Calculated properties

Bi2Se2IBr (Pmn21, orthorhombic) by GGA-PBEsol (remark: doubtful: the cell and its end members may not have kept one structure) => ΔH_mix relative to BiSeI (Pnma) and BiSeBr (Pnma) 3.249 meV atom⁻¹